## Ga<sub>4</sub>N<sub>3</sub>As(010) surface [Cm], film thickness 6.7 Å
PBEsol results
ionization energy: 5.3 eV

## Mg<sub>4</sub>Pt<sub>5</sub>Cu(101) surface [P4/mmm], film thickness 11.6 Å
HSE06 results
computed band gap: 0.0 eV

## Sc2In2GaN5 [Immm], (010) surface, 6.8 Å film
sX-LDA results
computed band gap: 1.2 eV

## SrCa<sub>2</sub>Ga<sub>2</sub> [I4/mmm], Ba<sub>Sr</sub>, sublattice concentration 1/5
r2SCAN results
density of states within about 0.4 eV of the Fermi level: 0.779 states/eV per atom

## CaSc<sub>2</sub>Pt<sub>3</sub> [P4/mmm], Y<sub>Ca</sub>, sublattice concentration 1/4
HSE06 results
substitution energy: -0.7 eV

## KNaPdSe<sub>2</sub>(110) surface [Cmc2<sub>1</sub>], film thickness 14.3 Å
WC results
remark: doubtful: the gap is so narrow that the bands may be crossed or inverted
computed band gap: 0.0 eV

## CsInBr2 [C2/c]
DD-r2SCANH results
computed widest gap near the Fermi level: 4.037 eV
computed gap between filled and empty levels: 4.037 eV

## SrSn2Te3 [P-3m1], neutral O interstitial, 24-atom cell, from the pure elements
r2SCAN results
formation energy: -1.6 eV